LDA predicts that orthorhombic Cu1 Pt1 (Pmmn) (constrained to the PtPd lattice) has a density of states within about 0.2 eV of the Fermi level of 0.930 states/eV per atom and a mean Fermi velocity of 3.383 10⁵ m/s. LDA gives orthorhombic Hf3 Pb1 (Cmcm) a density of states within about 0.2 eV of the Fermi level of 0.789 states/eV per atom. HSE06 predicts that orthorhombic Co1 Cu1 Pt1 (Imm2) has a density of states within about 0.2 eV of the Fermi level of 0.263 states/eV per atom, a spin polarisation near the Fermi level of -15.02 % and a largest spin moment on one atom of 2.462 μB. HSE06 predicts that tetragonal K1 Mn1 Te2 (I-4m2) has a density of states within about 0.2 eV of the Fermi level of 0.300 states/eV per atom, a spin polarisation near the Fermi level of 100 % and a largest spin moment on one atom of 4.266 μB. HSE12s+SOC gives tetragonal Ga1 Ti1 Zn2 (P4/mmm) (constrained to the VZn2Ga lattice) a density of states within about 0.2 eV of the Fermi level of 0.285 states/eV per atom and a mean Fermi velocity of 6.683 10⁵ m/s. HLE17 predicts that hexagonal Al3 Ge2 Pd1 Y3 (P-62m) has a density of states within about 0.2 eV of the Fermi level of 0.490 states/eV per atom. SCAN+rVV10 gives tetragonal In2 Zn1 Zr1 (I4/mmm) a density of states within about 0.2 eV of the Fermi level of 0.619 states/eV per atom and a mean Fermi velocity of 5.319 10⁵ m/s. LDA gives orthorhombic Ir1 Ru1 (Pmma) a density of states within about 0.2 eV of the Fermi level of 0.874 states/eV per atom and a mean Fermi velocity of 5.242 10⁵ m/s. MS2 predicts that NbRhSb (F-43m) has a density of states within about 0.2 eV of the Fermi level of 1.395 states/eV per atom and a mean Fermi velocity of 2.119 10⁵ m/s. vdW-DF-cx gives infinite-layer SrCuO2 (P4/mmm) a density of states within about 0.2 eV of the Fermi level of 0.185 states/eV per atom and a mean Fermi velocity of 6.587 10⁵ m/s. MN15-L predicts that cubic Co2 Mn1 Sn1 (Fm-3m) has a density of states within about 0.2 eV of the Fermi level of 0.711 states/eV per atom, a mean Fermi velocity of 3.688 10⁵ m/s, a spin polarisation near the Fermi level of -46.71 % and a largest spin moment on one atom of 3.798 μB. Experimentally, it has an ordered moment of 3.6 μB (L2_1, for Mn). r²SCAN gives monoclinic Cu2 Pt1 (C2/m) a density of states within about 0.2 eV of the Fermi level of 0.445 states/eV per atom. HISS predicts that cubic Ag1 Cu1 Rh1 Ta1 (F-43m) (constrained to the TaRhCoCu lattice) has a density of states within about 0.2 eV of the Fermi level of 0.626 states/eV per atom and a mean Fermi velocity of 3.660 10⁵ m/s. PBEsol gives orthorhombic Al4 As1 N2 P1 (Pmm2) a density of states within about 0.2 eV of the Fermi level of 0.123 states/eV per atom. r2SCAN-L gives HfTiSn2 (P4/mmm) (on the lattice of HfTiAl2) a density of states within about 0.2 eV of the Fermi level of 0.487 states/eV per atom and a mean Fermi velocity of 5.098 10⁵ m/s. PBEsol+SOC gives cubic Ir1 Mo1 V2 (Fm-3m) a density of states within about 0.2 eV of the Fermi level of 1.077 states/eV per atom. LDA (VWN) predicts that hexagonal Au1 C2 In1 Ti4 (P-6m2) (remark: doubtful: the average over energy may be far from the value at the Fermi level itself, and can even change the other way) has a density of states within about 0.2 eV of the Fermi level of 0.707 states/eV per atom. r²SCAN predicts that hexagonal Ga2 Pt1 Rh1 Ti2 (P-6m2) ((0001)-plane biaxial strain: +1.6%) has a density of states within about 0.2 eV of the Fermi level of 0.518 states/eV per atom, an energy relative to the unstrained cell of 8.154 meV/atom and a mean in-plane stress, positive in tension of 5.295 GPa. PBEsol predicts that orthorhombic Pd3 Pt1 W2 (Pmm2) (constrained to the Nb2PtPd3 lattice) has a density of states within about 0.2 eV of the Fermi level of 0.584 states/eV per atom, a Drude plasma energy (mean over directions) of 5.093 eV and a resistivity times mean free path, ρλ (mean over directions) of 10.35 10⁻¹⁶ Ω m². PBEsol gives rhombohedral La1 N1 Sc2 (R-3m) a density of states within about 0.2 eV of the Fermi level of 1.183 states/eV per atom, a mean Fermi velocity of 2.815 10⁵ m/s, an elastic constant C11 of 163.1 GPa, an elastic constant C12 of 39.25 GPa, an elastic constant C13 of 21.39 GPa and an elastic constant C33 of 82.83 GPa. LDA gives trigonal Ta4 Ti3 W2 (P-3m1) (constrained to the Ta4W2Mo3 lattice) a density of states within about 0.2 eV of the Fermi level of 1.368 states/eV per atom. HSE06 gives cubic Al1 Co4 Nb1 (F-43m) a density of states within about 0.2 eV of the Fermi level of 0.553 states/eV per atom. LDA predicts that Sn2Si2CGe3 (Amm2) (remark: doubtful: the k-mesh, or the interpolation on it, may be too coarse) has a density of states within about 0.2 eV of the Fermi level of 0.141 states/eV per atom. HSE06 gives tetragonal Ag1 La1 Pt1 (P4/nmm) a density of states within about 0.2 eV of the Fermi level of 0.369 states/eV per atom.